Compound & Space group & Theory & Remark & Result \\
\hline
BiGaS3 & Ama2 & r²SCAN+rVV10 & elastically unstable & second-order elastic constant C44 -9.4 GPa; second-order elastic constant C55 28.6 GPa; second-order elastic constant C66 -10.9 GPa \\
Cs₃Cu₂Br₅ & Pnma & r²SCAN+rVV10 & - & second-order elastic constant C11 27.4 GPa; second-order elastic constant C12 10.7 GPa; second-order elastic constant C13 8.0 GPa; second-order elastic constant C22 32.1 GPa; second-order elastic constant C23 8.5 GPa; second-order elastic constant C33 28.5 GPa \\
MgAu₄Zn₂Ga & R3̄m & r²SCAN & - & second-order elastic constant C11 157 GPa; second-order elastic constant C12 106 GPa; second-order elastic constant C13 86.1 GPa; second-order elastic constant C33 158 GPa; second-order elastic constant C44 9.5 GPa; second-order elastic constant C14 -10.6 GPa \\
Pd₂PtSn₄ & C2/m & r²SCAN & - & second-order elastic constant C44 29.0 GPa; second-order elastic constant C55 42.3 GPa; second-order elastic constant C66 47.5 GPa; second-order elastic constant C15 -23.1 GPa; second-order elastic constant C25 7.9 GPa; second-order elastic constant C35 9.3 GPa \\